Calculated properties

According to DFT-LDA, a two-dimensional crystal of ordered HfS0.5Se1.5 (Pmn21) (number of layers: 2) (remark: doubtful) has an EA of 5.3 eV.